Computed values

TiTe4(210) surface in P4/mcc; r2SCAN; surface formation energy: 0.22 J/m^2
Cs2Zn3S4(010) surface in Ibam; r2SCAN; surface formation energy: 0.33 J/m^2
pyrochlore Bi2Ir2O7(331) surface; r2SCAN; surface formation energy: 1.17 J/m^2
Ni2CuIn(111) surface in Fm-3m, spin polarisation off; r2SCAN; surface formation energy: 1.75 J/m^2
HfZn2Ge(110) surface in P4/mmm; r2SCAN; surface formation energy: 1.28 J/m^2
LiRh3Zn4 in I4/mmm, (100) surface; r2SCAN; surface formation energy: 1.60 J/m^2
alpha-NaVO3(20-1) surface in C2/c; r2SCAN; surface formation energy: 0.48 J/m^2
LiMgF3(01-15) surface in R3c; r2SCAN; surface formation energy: 0.91 J/m^2